First-principles data

[DFT (PBEsol)] LiBaBi intermetallic (P-62m, no. 189), (10-10) facet, 14.5 Å film (remark: doubtful: it includes the strain energy of another functional's geometry): surface energy = 0.59 J/m²
[HSE06@PBE] indium aluminum phosphide In5AlP6 (P1, no. 1): calculated widest gap near the Fermi level = 1.730 eV, calculated gap between filled and empty levels = 1.730 eV
[SevenNet-l3i5 (machine-learned potential)] boron phosphide (P63/mmc, no. 194), P-site Si, 1 in 18 (remark: doubtful: it includes the strain energy of another functional's geometry): substitution energy = 1.81 eV
[DFT (PBE)] Ca2ZnGe3H2 (Pm), Rb substituting for Ca (site 1 of 2), 1 in 8: lattice constant a = 4.986 Å, lattice constant b = 4.090 Å, lattice constant c = 7.284 Å, mean distance from the doped site to its 3 nearest neighbours = 2.661 Å, change in volume per atom = 3.904 %
[DFT (PBEsol)] Ti2HgSn intermetallic (Pmmm, no. 47), (110) facet, 9.7 Å film: work function = 4.30 eV
[PBE+D3(BJ)] tungsten molybdenum tin telluride WMo2SnTe8 (Pm, no. 6), 2D slab, 1 layer: energy of formation = 0.00 eV per atom
[rSCAN] zinc-blende MgSe (F-43m), (110) surface, 6.3 Å film: electron affinity = 3.09 eV
[DFT (PBEsol)] MgYAg (P-62m), (10-10) surface, 19.6 Å film: work function = 3.28 eV
[PBEsol+D3] chalcopyrite copper indium sulfide (I-42d, no. 122), (110) facet, 7.9 Å film (remark: doubtful: it includes the strain energy of another functional's geometry): surface energy = 0.71 J/m²
[DFT (r2SCAN)] WSiGe (Cmmm, no. 65), Ge-site Sn, 12.5% Sn: density of states within about 0.4 eV of the Fermi level = 0.162 states/eV per atom
[PET-OMat-S (machine-learned potential)] Cd2SSe (P3m1, no. 156): volume = 28.0 Å³ per atom
[DFT (PBEsol)] Ge4Si3C3 (Cm, no. 8), Ge-site Al (site 3 of 4), 1 in 12: lattice constant a = 5.804 Å, lattice constant b = 3.351 Å, lattice constant c = 15.25 Å, mean distance from the doped site to its 4 nearest neighbours = 2.067 Å, change in volume per atom = 0.099 %
[HSE06@PBE] indium gallium aluminum arsenide InGaAlAs3, (010)-oriented film, about 10 Å thick ({100} on the underlying tetragonal axes): electron affinity = 3.90 eV
[PBE0@PBE] BiSbTe3 (R3m, no. 160), 2D slab, 2 layers (remark: doubtful): electron affinity = 3.96 eV
[DFT (PBE)] L12 NiPt3, (111) facet, 4.5 Å film (remark: not the ground state): surface energy = 1.63 J/m²
[HSE06@PBE] MgSiO3, (100) film, about 10 Å thick (on the ordered crystal's own axes), with Sn for the outermost Si: calculated band gap = 4.18 eV
[DFT (r2SCAN)] tantalum niobium selenide TaNbSe3 (P21/m, no. 11), (010) facet, 6.9 Å film: calculated band gap = 0.00 eV
[DFT (PBEsol)] CoGa, (110) film, about 12 Å thick, with Al for the outermost Ga: density of states within about 0.2 eV of the Fermi level = 0.604 states/eV per atom
[PET-MAD-S 1.6 (machine-learned potential)] Ca4PAsI2 (C2/m, no. 12), (010) facet, 8.7 Å film: surface energy = 0.74 J/m²
[DFT (PBEsol)] InGa3As2Sb2 (P3m1) (remark: doubtful: it includes the strain energy of another functional's geometry): energy of mixing from Ga2AsSb and In2AsSb in the P3m1 structure = 35.49 meV/atom
[SevenNet-l3i5 (machine-learned potential)] ZrCo6Ge6 (P6/mmm), (10-11) surface, 11.5 Å film: surface energy = 1.28 J/m²
[r2SCAN+rVV10] WTaS3Te (P3m1, no. 156), neutral missing W atom, 24-atom cell (remark: doubtful): density of states within about 0.4 eV of the Fermi level = 0.524 states/eV per atom
[DFT (PBE)] Ni2Pd2GeSi3 (Pm, no. 6), neutral Ge self-interstitial, 32-atom cell, from the pure elements: defect formation energy = 2.72 eV
[PET-OMat-S+D3(BJ) (machine-learned potential)] WMoS2Se2 (Cm): volume = 18.8 Å³ per atom